Calculations on a free pair of neutral fluorine and chlorine atoms (lowest-energy electronic solution found, head-on encounter, energy as E_CM) with scalar-relativistic CCSD(T) (remark: not checked against measurements) yield a distance of closest approach at 1000 eV of 0.3509 Å and a distance of closest approach at 3000 eV of 0.2155 Å. With r2SCAN+rVV10, we obtain for a neutral Ge atom on Ga's site in H-covered GaN(0001) (H on three top atoms in four, 1.05 nm² cell) (remark: this method missed its lab check; the polar slab has an unscreened field; the reference has a trapped carrier, so it depends on that one's depth) a segregation energy from the fifth atomic layer to the top atomic layer (a covered site) (negative if favourable) of -0.92 eV, a segregation energy from the fifth atomic layer to the top atomic layer (a threefold site) (negative if favourable) of -1.04 eV and a ΔE_seg from the 5th to the 3rd atomic layer (negative favours segregation) of -0.44 eV.